DFT results

Within GW (G0W0@PBE), niobium iron antimonide (F-43m) ([001]–[110] shear strain: +2.25%) is found to have a calculated minimum direct band gap of 0.817 eV. Within rev-vdW-DF2, MnGeSSe (Pmn21) is found to have a formation energy per atom of -0.32 eV per atom. La8CoNi3O17 (C2) was studied in PBE+U, where its formation energy per atom equals -3.01 eV per atom. Within GLLB-SC, ZrSn3O8 (I-42m) is found to have a calculated minimum direct band gap of 4.099 eV.